Calculated properties

the reaction Rh(acac)(cod)* + O* → Rh(cyclo[CCH2CH2CHCHCH2CH2CH])(acac)* + OH* on Rh(211) (acac: acetylacetonate, cod: 1,5-cyclooctadiene) was studied in harmonic transition-state theory on optB88-vdW//rev-vdW-DF2 (remark: the same calculation in rev-vdW-DF2 missed its lab check on barriers; an adsorbate's ring lies on the surface, and has nearly left its metal), where its log10 of the backward rate constant in s⁻¹ (300 °C, per site at unit coverages) equals -1.5.